Simulation summary

compound, space group, system, method, remark, substitution energy [eV]
Zr3Ir2NiZnAl2, Cm, "Hf substituting for Zr (site 1 of 2), 1 in 9", PET-OMAD-S (machine-learned potential), -, 0.02
SiN2, Pa-3, "Co substituting for Si, 1 in 16", DFT-PBEsol, -, 3.23
ordered In0.25Ga0.375Al0.375Sb, #1, "Sn_Sb defect (site 6 of 8), 1 in 16", DFT-PBEsol, -, 0.53
ZrCuGa, #62, "Fe_Cu defect, 1 in 8", DFT-HSE06, doubtful: this method may have relaxed the cell to another structure than the given one, 1.06
MgLa2GeO6, #148, "C_Ge defect, 1 in 4", MACE-MPA-0 (machine-learned potential), -, 3.81
ZrTa3Ir4Si4, #6, "Nb_Ta defect (next to 6 Ir, 5 Si and 4 Ta), 1 in 6", DFT-PBEsol, -, -0.17
AgAlO2, P63/mmc, "S substituting for O, 1 in 16", DFT-HSE06, doubtful: it includes the strain energy of another functional's geometry, 3.85
D022 NbPd3, -, "Cd_Nb defect, 1 in 9", rev-vdW-DF2, doubtful: it includes the strain energy of another functional's geometry, 0.66
RbNaPtAs2, Cmcm, "Se substituting for As, 1 in 16", DFT-PBEsol, -, -0.43
MgNi2Si2, #139, "Ge_Si defect, 1 in 10", DFT-r2SCAN, -, 0.43
La2Zn4GaAl3, C222, "Y substituting for La, 1 in 6", r2SCAN+SOC, doubtful: it includes the strain energy of another functional's geometry, 0.35
BaLaAuTe3, Cmcm, "Co substituting for Au, 1 in 6", DFT-r2SCAN, -, 0.60
Y5Ge3, #193, "La_Y defect (8-fold site), 1 in 20", PET-OMAD-S (machine-learned potential), -, 0.65
Ni4Ag3In3, #164, "Pb_In defect (11-fold site), 1 in 9", DFT-HSE06, -, 0.25
Pt5AlSi, #123, "Cd_Al defect, 1 in 4", PET-MAD-S 1.6 (machine-learned potential), -, 1.85
WSi7C8, #6, "N_C defect (site 2 of 8), 1 in 16", DFT-PBEsol, -, -0.73
ordered MoS0.25Se0.5Te1.25, #8, "N_Se defect (site 2 of 2), 1 in 4", r2SCAN+rVV10, -, 1.41
ordered In0.625Ga0.375Te0.5Se0.5, #156, "P_Se defect (site 2 of 4), 1 in 12", BLYP+D3(BJ), doubtful: it includes the strain energy of another functional's geometry, 1.31
CuCNS, #186, "Ni_Cu defect, 1 in 8", DFT-r2SCAN, -, 0.52
Ag2HgGeS4, #121, "O_S defect, 1 in 16", GAM, doubtful: it includes the strain energy of another functional's geometry, -0.73
Cs2GeAs2, #72, "Te_As defect, 1 in 12", DFT-PBEsol, -, -0.14
cubic BaMoO3, -, "Hf_Mo defect, 1 in 8", DFT-PBEsol, doubtful, -4.03
stannite-type CZTSe, -, "B_Sn defect, 1 in 4", MACE-MPA-0 (machine-learned potential), -, 1.41
TiNb5Al2C4, #156, "Zr_Nb defect (site 2 of 5), 1 in 20", r2SCAN+D3(BJ), -, -0.23